H2S adsorbed on bare Mo(110), coverage 0.89 per nm², intact by r2SCAN+rVV10 (remark: this method missed its lab check; at best metastable, as a reacted form is lower in r2SCAN+rVV10) → adsorption energy (negative if bound) -1.35 eV
PCl3 on hydroxylated α-quartz SiO2(0001) with 9.7 geminal (Q2) silanols per nm², coverage 0.70 × 10¹⁴ cm⁻², molecular state by ωB97M-V//r2SCAN+rVV10 (remark: the same calculation in r2SCAN+rVV10 missed its lab check) → adsorption energy (negative if bound) -0.38 eV
C6H6 on Ru(10-15) by optB88-vdW//rev-vdW-DF2 (remark: the same calculation in rev-vdW-DF2 missed its lab check) → adsorption energy (negative if bound) -2.37 eV, formation energy (against CH4(g) and H2(g)) 3.91 eV
SiH2(NHtBu)2 adsorbed on bare W(110), coverage 0.67 × 10¹⁴ cm⁻², molecular state by vdW-DF2 (remark: the same calculation in r2SCAN+rVV10 missed its lab check) → adsorption energy (negative if bound) -2.04 eV
CH3CH2NHCH3 adsorbed on Ir(111) by rev-vdW-DF2 (remark: this method missed its lab check) → adsorption energy (negative if bound) -1.57 eV, formation energy (against CH4(g), NH3(g) and H2(g)) 0.87 eV
H2O adsorbed on bare rutile TiO2(110), coverage 0.87 per nm², intact by RPA+rSE@PBEsol//r2SCAN+rVV10 (remark: this method missed its lab check; depends on the slab's thickness) → adsorption energy (negative if bound) -1.21 eV
Al(EtCp)(CH3)2 adsorbed on Al/Co-terminated CoAl(110) by r2SCAN+rVV10//rev-vdW-DF2 (remark: the same calculation in rev-vdW-DF2 missed its lab check; some starts fell apart, so it may be short-lived; the slab's lower magnetic state isn't used) → adsorption energy (negative if bound) -3.18 eV, formation energy (against Al(s), CH4(g) and H2(g)) 6.03 eV
Ti(OMe)4 adsorbed on bare Ge(100), with buckled dimers (p(2×2)), coverage 0.78 per nm², intact by rev-vdW-DF2//r2SCAN+rVV10 (remark: the same calculation in r2SCAN+rVV10 missed its lab check; counts from the monomer, though the vapour can be largely dimers) → adsorption energy (negative if bound) -1.09 eV
(benzene)(1,3-cyclohexadiene)ruthenium adsorbed on 4H-SiC(0001), with one OH on each top Si atom, coverage 1.02 × 10¹⁴ cm⁻², molecular state by HSE06-D3//r2SCAN+rVV10 (remark: not checked against measurements; an idealized termination) → adsorption energy (negative if bound) -0.66 eV
acetone adsorbed on bare Si(100), with buckled dimers (p(2×2)), coverage 0.85 per nm², intact by RPBE-D3//r2SCAN+rVV10 (remark: the same calculation in r2SCAN+rVV10 missed its lab check) → adsorption energy (negative if bound) -1.65 eV
HCl/Al3Ti(110) (Al-terminated) by optB88-vdW//rev-vdW-DF2 (remark: the same calculation in rev-vdW-DF2 missed its lab check) → adsorption energy (negative if bound) -0.27 eV
C6H6 on CsCl-type RuSi(110) terminated by both Ru and Si by optB88-vdW//rev-vdW-DF2 (remark: the same calculation in rev-vdW-DF2 missed its lab check) → adsorption energy (negative if bound) -0.64 eV, formation energy (against CH4(g) and H2(g)) 5.63 eV
N2H4 adsorbate on TiN(111) capped with a saturated NH layer in place of the next N layer, coverage 1.08 × 10¹⁴ cm⁻², molecular state by vdW-DF2 (remark: not checked against measurements; an idealized termination) → adsorption energy (negative if bound) -0.30 eV
MeOH adsorbed on diamond(100)-(2×1), with one H on each dimer atom, coverage 0.99 × 10¹⁴ cm⁻², molecular state by rev-vdW-DF2//r2SCAN+rVV10 (remark: not checked against measurements) → adsorption energy (negative if bound) -0.17 eV
WF6 adsorbed on amorphous HfO2 with 6.7 OH per nm², coverage 0.84 per nm², intact by RPBE-D3//r2SCAN+rVV10 (remark: not checked against measurements; partly dissociated, with a bond stretched by over 18%; one small patch, and a learned potential made the glass; a bond of the surface opens) → adsorption energy (negative if bound) -1.13 eV
C2H4 adsorbed on bare amorphous InGaZnO4, coverage 0.86 per nm², intact by r2SCAN+rVV10 (remark: not checked against measurements; one small patch, and a learned potential made the glass; a bond of the surface opens) → adsorption energy (negative if bound) -1.36 eV